[r2SCAN] monoclinic CaY₂Ni₄In₂ (C2/m): theoretical band gap = 0.0 eV
[r2SCAN+U] CsRbWF6 (P-31c): magnetization M = 0.2 μB/atom